DFT results

Q: What does r2SCAN+rVV10 give for a tetragonal KNbO3(001) thin film (space group P4mm) with vanadium (001) top and bottom electrodes shorted together (16 cation planes thick, ending in NbO2 below and KO above, bcc V strained to fit the film, abrupt single-domain model, polarized away from the top interface) (remark: not checked against measurements; the electrode is strained by up to 5.8%; sensitive to the k-mesh; carriers spilled into the film in r2SCAN+rVV10, so barriers and fields reflect a pinned band edge, not the interface)?
A: The electric displacement field in the film's middle is 38.8 μC/cm².

Task: estimate the r2SCAN+rVV10 result for a (001)-oriented ferroelectric PbZr0.5Ti0.5O3 film (P4mm) sandwiched between short-circuited TiN(001) electrodes (17 cation planes thick, ending in PbO, ordered alloy, rock-salt TiN strained to fit the film, abrupt single-domain model) (remark: not checked against measurements; the electrode is strained by up to 5.5%; sensitive to spin; a band edge is near the Fermi level in r2SCAN+rVV10, so carriers may spill into the film).
Answer: electric displacement field in the film's middle 89.6 μC/cm²